{"formula": "amorphous ternary oxide containing indium and zinc in a mole ratio of 5 to 1", "case": "O atom (of a hydroxyl; neighbours Zn at 2.04 Å (which has 4 O), In at 2.25 Å (6 O), In at 2.37 Å (6 O); H at 0.969 Å; 0.97 Å from the defect) at interstitial H (charge +1; as a hydroxyl; nearest metals Zn at 2.3 Å, Zn at 2.3 Å, In at 2.5 Å, In at 2.6 Å and In at 2.7 Å)", "xc": "r2SCAN", "remark": "such values missed their lab check; a learned potential made the glass", "oxygen-17 quadrupolar coupling C_Q [MHz]": -6.02, "EFG asymmetry parameter η": 0.31}